First-principles data

Rb2(NH2)Cl in Pmc21
functional: r2SCAN+rVV10
ΔH_f: -1.03 eV per atom

B6C2F12 in R-3
functional: HSE06+D3
ΔH_f: -2.31 eV per atom

hafnium oxide (HfO2) in Pbcn
functional: r2SCAN+U
ΔH_f: -3.87 eV per atom
measured: HfO2 (monoclinic, P21/c): formation enthalpy -1144.7 kJ/mol, or -3.9547 eV/atom (298 K)

MgBe10C4N2 in R-3m
functional: DFT-r2SCAN
ΔH_f: -0.55 eV per atom

K2VO2S in Cmcm
functional: r2SCAN+rVV10
ΔH_f: -2.06 eV per atom

ThCr2Si2-type SrCo2P2 in I4/mmm
functional: DFT-r2SCAN
ΔH_f: -0.85 eV per atom

lithium chromium titanium nitride (Li2CrTi3N6) in Pm
functional: DFT-r2SCAN
ΔH_f: -1.33 eV per atom

copper silicide (Cu5Si3) in P1, no spin
functional: DFT-r2SCAN
ΔH_f: 0.09 eV per atom

silver titanium sulfide (Ag5TiS4) in P21/c
functional: r2SCAN+rVV10
ΔH_f: -0.49 eV per atom

CmPS3 in Pna21
functional: r2SCAN+rVV10
ΔH_f: -1.20 eV per atom

Y3BiO6 in P-1
functional: r2SCAN+rVV10
ΔH_f: -3.25 eV per atom

In2GeTe4 in P3
functional: r2SCAN+rVV10
ΔH_f: -0.31 eV per atom